Calculated properties

Within r2SCAN+U, InScMnF6 (No. 149) is found to have an electrons per atom (filled shells, Mn 3d) of 5.1, a band centre from the valence band top (filled shells, Mn 3d) of -2.07 eV, an electrons per atom (filled shells, Sc 3d) of 1.0, a band centre from the valence band top (filled shells, Sc 3d) of -5.14 eV, an electrons per atom (filled shells, In 5s) of 1.9 and a band centre from the valence band top (filled shells, In 5s) of -1.14 eV.